DFT results

## C dangling bond (three Si back bonds) near the interface of SiO2 with the polar faces of 4H-SiC, 0.8 Å into the 4H-SiC from interface 2, the C face, (000-1), of 4H-SiC against SiO2, total charge 0, reaction: C• + HF → C-F + H
HSE06 results
remark: one path at one site in one model; not checked against measurements
ΔE‡ (forward): 3.40 eV
reverse barrier: 0.83 eV
reaction energy: 2.57 eV